Simulation summary

Calculations on Hf(NMe2)4 adsorbed on amorphous Si3N4 with 4.3 F and 4.3 NH per nm² (molecular adsorption, coverage 0.86 nm⁻²) with RPBE-D3//r2SCAN+rVV10 (remark: not checked against measurements; one small patch, and a learned potential made the glass; the surface is metastable, as it has a lower form) yield an adsorption energy E_ads (negative = exothermic) of -1.26 eV.
With optB88-vdW//rev-vdW-DF2, we obtain for NH3 adsorbed on Si-terminated TaSi2(10-12) precovered with 7.9 N per nm² (1.53 nm² surface supercell) (remark: the same calculation in rev-vdW-DF2 missed its lab check on clean surfaces; the surface itself rearranges; the search may have missed a lower arrangement of the layer; may include a further rebuilding of the surface) an E_ads (negative if bound) of -1.48 eV and a shift in adsorption energy vs. the clean surface (positive if weaker) of -0.60 eV.
Calculations on SiH3CH3* on Ni/Si-terminated NiSi(111) with Si* preadsorbed at 2.6 nm⁻² (1.16 nm² surface supercell) with optB88-vdW//rev-vdW-DF2 (remark: the same calculation in rev-vdW-DF2 missed its lab check on clean surfaces) yield an E_ads (negative if bound) of -0.39 eV and a shift in adsorption energy vs. the clean surface (positive if weaker) of 0.03 eV.
Calculations on pyridine adsorbed on fluorinated α-Al2O3(0001), with 5.1 terminal F and 5.1 bridging F per nm² (molecular adsorption, coverage 0.73 nm⁻²) with ωB97M-V//r2SCAN+rVV10 (remark: not checked against measurements; a bond of the surface opens) yield an adsorption energy E_ads (negative = exothermic) of -1.93 eV.
With RPBE//rev-vdW-DF2, we obtain for HCl adsorbed on Si-terminated NbSi2(10-12) precovered with 13.7 O per nm² (1.53 nm² surface supercell) (remark: the same calculation in rev-vdW-DF2 missed its lab check on clean surfaces; the surface itself rearranges; the layer rearranges into a lower form than its reference; an adsorbed state may be short-lived; only a state on top of the layer, and a chemisorbed one may have been missed; may include a further rebuilding of the surface) an E_ads (negative if bound) of 0.00 eV.
Calculations on SiMe3Cl adsorbed on α-cristobalite SiO2(101) with 4.9 OCH3 per nm² (molecular adsorption, coverage 0.61 nm⁻²) with rev-vdW-DF2//r2SCAN+rVV10 (remark: not checked against measurements; distant slab atoms move, so it may depend on the cell's size) yield an adsorption energy E_ads (negative = exothermic) of -0.33 eV.
With RPBE//rev-vdW-DF2, we obtain for adsorbed CO on Mo(321) with preadsorbed O at 18.9 atoms/nm² (1.11 nm² surface supercell) (remark: the same calculation in rev-vdW-DF2 missed its lab check on clean surfaces; the surface itself rearranges; the layer rearranges into a higher form than its reference, and a lower one may exist; an adsorbed state may be short-lived; the layer has a lower arrangement that the search missed; may include a further rebuilding of the surface) an E_ads (negative if bound) of -0.86 eV and a shift in adsorption energy vs. the clean surface (positive if weaker) of 0.73 eV.
Calculations on SiH3CH3 on Si-terminated NiSi2(111) with 15.6 preadsorbed Si atoms per nm² (1.15 nm² surface supercell) with r2SCAN+rVV10//rev-vdW-DF2 (remark: the same calculation in rev-vdW-DF2 missed its lab check on clean surfaces) yield an E_ads (negative if bound) of -0.24 eV and a shift in adsorption energy vs. the clean surface (positive if weaker) of 0.03 eV.
With rev-vdW-DF2, we obtain for Si2H6 adsorbed on bare TiN(111), ending in Ti (coverage 1.08 per nm², intact) (remark: the same calculation in r2SCAN+rVV10 missed its lab check; at best metastable, as a reacted form is lower in r2SCAN+rVV10) an adsorption energy E_ads (negative = exothermic) of -1.90 eV.
With RPBE//rev-vdW-DF2, we obtain for SiH3N(CH3)2 adsorbed on Si-terminated IrSi(011) (axes b < a < c) carrying 7.6 preadsorbed Si per nm² (1.57 nm² surface supercell) (remark: the same calculation in rev-vdW-DF2 missed its lab check on clean surfaces) an E_ads (negative if bound) of 0.06 eV.
With rev-vdW-DF2, we obtain for N2H4(ads) on Ru(0001) at a preadsorbed TMM coverage of 2.9 nm⁻² (1.02 nm² cell, tmm: trimethylenemethane) (remark: this method missed its lab check on clean surfaces) an E_ads (negative if bound) of -0.66 eV and a shift in adsorption energy vs. the clean surface (positive if weaker) of 1.08 eV.
Calculations on CH3OH adsorbed on Ir(111) with a precoverage of 7.8 CO nm⁻² (1.03 nm² surface supercell) with RPBE//rev-vdW-DF2 (remark: the same calculation in rev-vdW-DF2 missed its lab check on clean surfaces; the layer rearranges into a higher form than its reference, and a lower one may exist) yield an E_ads (negative if bound) of 0.67 eV and a shift in adsorption energy vs. the clean surface (positive if weaker) of 0.71 eV.
With r2SCAN+rVV10//rev-vdW-DF2, we obtain for adsorbed Rh(CH2CHCH2)3 on Rh(211) with preadsorbed H at 11.2 atoms/nm² (1.78 nm² surface supercell) (remark: the same calculation in rev-vdW-DF2 missed its lab check on clean surfaces; the slab's lower magnetic state isn't used) an E_ads (negative if bound) of -3.24 eV.
With rev-vdW-DF2//r2SCAN+rVV10, we obtain for InMe3 adsorbed on bare amorphous HfO2 (molecular adsorption, coverage 0.84 nm⁻²) (remark: not checked against measurements; one small patch, and a learned potential made the glass; at best metastable, as a reacted form is lower in r2SCAN+rVV10) an adsorption energy E_ads (negative = exothermic) of -1.34 eV.
With ωB97M-V//r2SCAN+rVV10, we obtain for C2H6 adsorbed on bare GaAs(110) (coverage 0.74 per nm², intact) (remark: the same calculation in r2SCAN+rVV10 missed its lab check) an adsorption energy E_ads (negative = exothermic) of -0.32 eV.
Calculations on AlH3(N(CH3)3) adsorbed on Al/Cu-terminated η2-CuAl(001) (axes b < c < a) with r2SCAN+rVV10//rev-vdW-DF2 (remark: the same calculation in rev-vdW-DF2 missed its lab check) yield an E_ads (negative if bound) of -2.48 eV and a formation energy w.r.t. Al(s) + CH4(g) + NH3(g) + H2(g) of 0.45 eV.
Calculations on SiH(NMe2)3 adsorbed on hydroxylated bixbyite In2O3(111), with 3.4 bridging OH per nm² (molecular adsorption, coverage 0.56 nm⁻²) with ωB97M-V//r2SCAN+rVV10 (remark: not checked against measurements; at best metastable, as a reacted form is lower in r2SCAN+rVV10) yield an adsorption energy E_ads (negative = exothermic) of -1.21 eV.
With HSE06-D3//r2SCAN+rVV10, we obtain for SiMe3(NMe2) adsorbed on hydroxylated tetragonal SrTiO3(001), SrO-ended, with 3.3 OH that bridge two Sr and 3.3 lattice OH per nm² (coverage 0.83 per nm², intact) (remark: not checked against measurements; the real surface's reconstruction is left out; the surface is metastable, as it has a lower form; a bond of the surface opens) an adsorption energy E_ads (negative = exothermic) of -1.06 eV.
Calculations on Mo(CO)6 on pristine rutile-type SnO2(110) (molecular adsorption, coverage 0.78 nm⁻²) with r2SCAN+rVV10 (remark: not checked against measurements; depends on the slab's thickness) yield an adsorption energy E_ads (negative = exothermic) of -1.15 eV.
Calculations on HCl adsorbed on Si-terminated CoSi2(111) precovered with 9.0 Cl per nm² (1.12 nm² surface supercell) with RPBE//rev-vdW-DF2 (remark: the same calculation in rev-vdW-DF2 missed its lab check on clean surfaces; the surface itself rearranges; may include a further rebuilding of the surface) yield an E_ads (negative if bound) of 0.05 eV and a shift in adsorption energy vs. the clean surface (positive if weaker) of 0.05 eV.
With rev-vdW-DF2, we obtain for Si2H6 adsorbed on Si-terminated Mo3Si(110) precovered with 14.8 F per nm² (1.35 nm² surface supercell) (remark: this method missed its lab check on clean surfaces; the surface itself rearranges; the layer rearranges into a lower form than its reference; it may split as it lands; may include a further rebuilding of the surface) an E_ads (negative if bound) of -0.30 eV.
With RPBE//rev-vdW-DF2, we obtain for Al(N(CH3)2)2(CH3) adsorbed on Al-terminated Al3Ti(110) precovered with 8.6 C per nm² (1.4 nm² surface supercell) (remark: the same calculation in rev-vdW-DF2 missed its lab check on clean surfaces; the surface itself rearranges; the layer rearranges into a lower form than its reference; the layer has a lower arrangement that the search missed; may include a further rebuilding of the surface) an E_ads (negative if bound) of -2.52 eV and a shift in adsorption energy vs. the clean surface (positive if weaker) of -1.42 eV.
Calculations on Co(0001) with adsorbed SiCl3CH3 with r2SCAN+rVV10//rev-vdW-DF2 (remark: the same calculation in rev-vdW-DF2 missed its lab check) yield an E_ads (negative if bound) of -0.59 eV and an E_f (vs. CH4(g), SiH4(g), HCl(g), H2(g)) of -3.08 eV.
Calculations on BCl3 adsorbed on GaN(0001), with three F for every four top Ga atoms (coverage 0.95 per nm², intact) with RPBE-D3//r2SCAN+rVV10 (remark: not checked against measurements; the slab has an unscreened polarization field; a bond of the surface opens) yield an adsorption energy E_ads (negative = exothermic) of -1.28 eV.
With ωB97M-V//r2SCAN+rVV10, we obtain for Zr(NEtMe)4 adsorbed on a free monolayer of h-BN (coverage 0.74 per nm², intact) (remark: not checked against measurements) an adsorption energy E_ads (negative = exothermic) of -0.97 eV.
With r2SCAN+rVV10, we obtain for H2 adsorbed on bare Al(111) (coverage 0.91 per nm², intact) (remark: this method missed its lab check) an adsorption energy E_ads (negative = exothermic) of -0.03 eV.
With RPBE//rev-vdW-DF2, we obtain for SiH4 adsorbed on Si-terminated C54-TiSi2(111) precovered with 1.7 C6H6 per nm² (1.82 nm² cell) (remark: the same calculation in rev-vdW-DF2 missed its lab check on clean surfaces; a pose with a barely broken bond is lower; an adsorbed state may be short-lived) an E_ads (negative if bound) of 0.07 eV.
With RPBE-D3//r2SCAN+rVV10, we obtain for CF4 over fluorinated c-Y2O3(111) (bixbyite, 3.1 F_br per nm²) (molecular adsorption, coverage 0.52 nm⁻²) (remark: not checked against measurements) an adsorption energy E_ads (negative = exothermic) of -0.18 eV.
With r2SCAN+rVV10//rev-vdW-DF2, we obtain for SiBr2 adsorbed on Si-terminated HfSi(210) (axes b < c < a) (remark: the same calculation in rev-vdW-DF2 missed its lab check; some starts fell apart, so it may be short-lived) an E_ads (negative if bound) of -3.08 eV and a reaction energy to form it from the gases HBr, SiH4 and H2 of -3.02 eV.
With rev-vdW-DF2//r2SCAN+rVV10, we obtain for adsorbed SnCl4 on a bare monoclinic ZrO2 (-111) surface (molecular adsorption, coverage 0.75 nm⁻²) (remark: not checked against measurements) an adsorption energy E_ads (negative = exothermic) of -2.29 eV.
Calculations on Al(N(CH3)2)3 adsorbed on Al/Ni-terminated NiAl(110) precovered with 2.4 dmap per nm² (1.64 nm² cell, dmap: 1-dimethylamino-2-propoxide) with RPBE//rev-vdW-DF2 (remark: the same calculation in rev-vdW-DF2 missed its lab check on clean surfaces; the surface itself rearranges; the layer rearranges into a higher form than its reference, and a lower one may exist; the layer has a lower arrangement that the search missed) yield an E_ads (negative if bound) of 1.47 eV and a shift in adsorption energy vs. the clean surface (positive if weaker) of 2.22 eV.
Calculations on Al(CH3)Cl2/RuAl(110) with mixed Al/Ru termination with RPBE//rev-vdW-DF2 (remark: the same calculation in rev-vdW-DF2 missed its lab check) yield an E_ads (negative if bound) of -1.07 eV and a formation energy w.r.t. Al(s) + CH4(g) + HCl(g) + H2(g) of -2.49 eV.